First-principles data

Compound & Symmetry & Theory & Remark & Magnetic moment [μB per atom] \\
\hline
orthorhombic Pb₁₅Zr₁₆SnO₄₈ & Imm2, #44 & DFT-HSE06 & - & 0.00 \\
rhombohedral Ac₆PuO₁₂ & R-3, #148 & DFT-r2SCAN & the magnetic order is undecided & 0.11 \\
hexagonal Sc₂In & P6₃/mmc, #194 & DFT-r2SCAN & the magnetic order is undecided & 0.31 \\
hexagonal LiYGa₄ & P-6m2, #187 & r2SCAN+rVV10 & - & 0.00 \\